Computed values

formula  space group  system  method  remark  energy to give off O2 by the RPA [eV per molecule]
zinc peroxide  Pa3̄  reaction: release_O2  the RPA on a reaction (on r2SCAN's orbitals, with some energies from r2SCAN)  from its rivals  0.19